Formula, Case, Theory, Result
gaseous Nb(CH3)2Cl3, -, ωB97X-D3(BJ), net dipole moment 1.33 D
gaseous Ti(NMe2)3(SH), -, PBE0-D3(BJ), permanent electric dipole moment 3.20 D; HOMO level -6.23 eV; calculated frontier orbital energy gap 5.40 eV; zero-point vibrational correction 667.4 kJ mol⁻¹; standard entropy S° at 298 K 566 J/(mol K); harmonic vibrational frequency of the most intense IR band 2979 cm^-1
gaseous SiH3(dmp), name: (3-dimethylaminopropyl)silane, ωB97M-V without VV10//ωB97X-D3(BJ), net dipole moment 2.31 D
gaseous ZnH(OiPr), name: hydrido(isopropoxo)zinc, ωB97M-V without VV10//ωB97X-D3(BJ), net dipole moment 1.02 D
isolated neutral Si–S atom pair, "lowest-lying state found, taken as positive with the positive pole at S", scalar-relativistic r²SCAN, electric dipole moment at an internuclear distance of 0.9 Å 1.30 D; electric dipole moment at an internuclear distance of 1 Å 1.25 D; electric dipole moment at an internuclear distance of 1.1 Å 1.11 D; electric dipole moment at an internuclear distance of 1.2 Å 0.93 D; electric dipole moment at an internuclear distance of 1.3 Å 0.71 D; electric dipole moment at an internuclear distance of 1.4 Å 0.44 D
gaseous Bi(SiH3)3, name: tris(silyl)bismuth, ωB97M-V without VV10//ωB97X-D3(BJ), net dipole moment 0.84 D
isolated neutral Cl–Mn atom pair, "lowest-lying state found, taken as positive with the positive pole at Mn", scalar-relativistic r²SCAN, electric dipole moment at an internuclear distance of 1.8 Å 0.00 D; electric dipole moment at an internuclear distance of 2 Å 1.23 D
gaseous Si(NMe2)2(OMe), name: bis(dimethylamido)(methoxo)silicon, ωB97M-V without VV10//ωB97X-D3(BJ), net dipole moment 0.96 D